HSE06 with spin-orbit coupling where it matters, averaged at 300 K, over all directions gives zinc-blende ZnO a HSE06 mean hole effective mass m_h* of 1.59 m_0. Experiment gives ZnO (P63mc) a hole mass of 0.59 m_e (overall value).
HSE06 with spin-orbit coupling where it matters, averaged at 300 K, over all directions predicts that Ag3PSe4 [Pmn21] has a HSE06 mean hole effective mass m_h* of 1.15 m_0.
HSE06 with spin-orbit coupling where it matters, averaged at 300 K, over all directions predicts that AgCuHgGeS4 [I-4] has a HSE06 mean hole effective mass m_h* of 0.99 m_0.
HSE06 with spin-orbit coupling where it matters, averaged at 300 K, over all directions predicts that zinc-blende aluminium phosphide has a HSE06 mean hole effective mass m_h* of 0.68 m_0.
HSE06 with spin-orbit coupling where it matters, averaged at 300 K, over all directions gives SrMg2Ga2N4 [Cm] a HSE06 mean hole effective mass m_h* of 2.24 m_0.
HSE06 with spin-orbit coupling where it matters, averaged at 300 K, over all directions gives Cu2HgSiSe4 [Pmn21] a HSE06 mean hole effective mass m_h* of 0.74 m_0.
HSE06 with spin-orbit coupling where it matters, averaged at 300 K, over all directions predicts that strontium disulfide (SrS2) [I4/mcm] has a HSE06 mean hole effective mass m_h* of 0.52 m_0.
HSE06 with spin-orbit coupling where it matters, averaged at 300 K, over all directions predicts that Ag2MgSnSeS3 [Cm] has a HSE06 mean hole effective mass m_h* of 0.83 m_0.